Computed values

Compound & Space group & Case & Theory & Remark & WF [eV] \\
\hline
Co₃Fe₂ & - & slab model of the (0001) surface, approximately 8 Å thick, {111} in cubic notation, with palladium replacing the outermost cobalt & N12 & - & 4.13 \\
(110)-oriented WTa₃HfC₅ surface & I4mm & 6.7 Å thick film & r2SCAN & - & 3.49 \\
TiCoGe & P63mc & (10-10) surface, 13.7 Å film & vdW-DF3-opt1 & - & 4.89 \\
(101)-oriented MgCa₄ surface & I4/m & 11.1 Å thick film & MVS & - & 2.69 \\
(110)-oriented Au₂RhSc₃ surface & P4/mmm & 9.3 Å thick film & HSE06 & - & 3.65 \\
Co₃Cr & - & slab model of the (0001) surface, thickness ≈ 8 Å, Ir substituted for the outermost Co & HSE06 & doubtful: the run may have ended in a false, metastable or unconverged electronic or spin state & 4.93 \\
(100)-oriented NbYN₂ surface & Pnma & 14.0 Å thick film & r2SCAN & - & 3.82 \\
InAu₂Y & - & slab model of the (110) surface, thickness ≈ 7 Å, Ag substituted for the outermost Au & HISS & doubtful & 3.95 \\
(001)-oriented HfAs surface & Cmcm & 10.9 Å thick film & HSE12s & - & 3.00 \\
(001)-oriented AgIrMoW surface & Pmma & 9.8 Å thick film & r2SCAN+SOC & - & 4.19 \\
(100)-oriented Cu₂GeSe₂Te surface & Imm2 & 8.1 Å thick film & PBEsol & - & 5.00 \\
Hf4Se & - & (100) film, about 8 Å thick, with Zr for the outermost Hf & HSE06 & - & 3.19 \\
(101)-oriented Mn₅VTa₄ surface & P4/mmm & 8.8 Å thick film & r2SCAN & - & 3.86 \\
(110)-oriented ZnRh₂Ge surface & Fm-3m & 4.2 Å thick film & HSE12s & - & 4.69 \\
(001)-oriented CoIr surface & I4₁/amd & 9.3 Å thick film & HISS & doubtful & 5.14 \\
(100)-oriented Ga₂Ni₂Ca surface & P4/nmm & 6.2 Å thick film & HISS & - & 3.84 \\
(110)-oriented Al₂Fe₃B₂ surface & Cmmm & 8.5 Å thick film & PBEsol & - & 4.75 \\
(11-20)-oriented AlWV surface & P3m1 & 6.5 Å thick film & MS0 & - & 4.64 \\
(001)-oriented VNbSi surface & Pnma & 3.9 Å thick film & PBEsol & - & 4.47 \\
(001)-oriented TaHfGe surface & P4/nmm & 22.2 Å thick film & HSE06 & - & 2.76 \\
TaMgGe & - & slab model of the (001) surface, about 14 Å thick, orientation given in the ordered crystal's axes, with aluminum in place of the outermost magnesium & HSE06 & - & 4.38 \\
(101)-oriented AlNb₄B surface & P4/mcc & 5.8 Å thick film & PBEsol & - & 3.88 \\
Mo₃NbS₈ & - & neutral vacancy on the Mo sublattice (site 3 of 3) in a sheet, supercell size: 36 atoms & r2SCAN+rVV10 & - & 6.05 \\
Rb2WF4Cl2 & C2/m & (010) surface, 9.2 Å film & r2SCAN & - & 2.80 \\
(110)-oriented Ir₃Nb₂Mg surface & P4/mmm & 6.2 Å thick film & optB88-vdW & - & 4.73 \\
Bi₂Pd₄Sr & - & slab model of the (001) surface, about 11 Å thick, orientation given in the ordered crystal's axes, with tin in place of the outermost bismuth & PBEsol & - & 4.04 \\
(111)-oriented Ga₂Mg₆N surface & Fm-3m & 14.9 Å thick film & r2SCAN+D3(BJ)+SOC & - & 3.95 \\
Pt₄Rh & - & slab model of the (110) surface, approx. thickness: 9 Å, orientation: {210} (parent cubic basis) & PBEsol+SOC & - & 5.35 \\
(110)-oriented AlZnIr₂ surface & Fm-3m & 12.7 Å thick film & r2SCAN-L & - & 4.94 \\
FeGeOS & P212121 & (010) surface, 3.6 Å film & r2SCAN & doubtful & 4.94 \\
(10-11)-oriented Au₃Ba₄ surface & R-3m & 9.4 Å thick film & HSE06 & - & 2.47 \\
La6Co2N & C2/m & (010) surface, 7.7 Å film & PBEsol & - & 2.45 \\